First-principles data

TiMoRu2 [P4/mmm] (+1.6% biaxial strain in the (100) plane, other dimensions held) was studied in LDA (remark: doubtful: the average over energy may be far from the value at the Fermi level itself, and can even change the other way), where its density of states within about 0.2 eV of the Fermi energy equals 0.807 states/eV per atom.

Within LDA, Al3Rh2Fe [P4/mmm] (under +1.8% shear between [100] and [001]) is found to have a density of states within about 0.2 eV of the Fermi energy of 0.543 states/eV per atom.

Nb2HfSi3Ge3 [C2] was studied in r²SCAN+SOC, where its density of states within about 0.2 eV of the Fermi energy equals 0.221 states/eV per atom.

SrPtAs2 [Cmcm] was studied in AM05, where its density of states within about 0.2 eV of the Fermi energy equals 0.313 states/eV per atom.

Au4MnNb5 [P4/mmm] was studied in optB86b-vdW, where its density of states within about 0.2 eV of the Fermi energy equals 0.957 states/eV per atom.

Within PBEsol+SOC, AgPd2Ca2 [C2/c] is found to have a density of states within about 0.2 eV of the Fermi energy of 0.329 states/eV per atom.

In3Y2Ce [P4/mmm] was studied in GGA-PBEsol, where its density of states within about 0.2 eV of the Fermi energy equals 1.636 states/eV per atom, its spin polarization near EF equals 47.70 %, its highest spin magnetic moment among all atomic sites equals 0.657 μB, its modulus of rigidity (Hill average) equals 29.77 GPa, its Young's modulus E in the Hill approximation equals 76.52 GPa and its elastic stiffness coefficient c11 equals 71.63 GPa.

ZnMnSrP [P4/nmm] was studied in EV93, where its density of states within about 0.2 eV of the Fermi energy equals 0.565 states/eV per atom, its spin polarization near EF equals -14.46 % and its highest spin magnetic moment among all atomic sites equals 1.794 μB.